Simulation summary

formula	symmetry	theory	ΔEf [eV atom⁻¹]
ordered SnTe0.75S0.25	Pmn2_1	r2SCAN+rVV10	-0.3
Hf1 Pd5	Cmmm	DFT (r2SCAN)	-0.6
Pt2 Sc2 Sn1	C2/c	DFT (r2SCAN)	-1.1
F8 Na6 Ni1	Fm-3m	r2SCAN+U	-2.8